First-principles data

According to AM05, rhombohedral Sn₅GeN₈ [R3̄m] has a mean atomic volume of 13 Å³/atom.
At the r2SCAN level, monoclinic SnPb₅S₂Se₄ [C2/m] shows a mean atomic volume of 28 Å³/atom.